Simulation summary

CaTa2O6 [P42/mnm] by r2SCAN → mean Bader charge (Ca) 1.61 e, mean Bader charge (Ta) 3.05 e, mean Bader charge (O) -1.29 e